When a vacancy of Hf next to a vacancy of O in HfO2 [Pca21] (charge -3, spin 1/2, on the O site with 3 Hf at a mean 2.10 Å, about C1 symmetry, nucleus: Hf with 6 O at 2.01 to 2.24 Å, 3.5 Å from the atom with the most spin) is calculated with HSE06 (remark: hardly checked against measurements for such a metal; the electron may be partly the host's own; the orbital term is left out, and may be large; the isotropic part lacks core polarization), the A_iso(¹⁷⁷Hf) is 151 MHz and the axial hyperfine constant b of hafnium-177 with A∥ = a + 2b is 12.6 MHz.